Calculated properties

Within r2SCAN, MnPt6Al5 (space group C2/m) is found to have an average QTAIM charge of Mn of 0.93 e, an average QTAIM charge of Pt of -1.93 e and an average QTAIM charge of Al of 2.13 e.

Ti3VIr2 (space group Pmmm) was studied in r2SCAN, where its average QTAIM charge of Ti equals 1.27 e, its average QTAIM charge of V equals -0.38 e and its average QTAIM charge of Ir equals -1.72 e.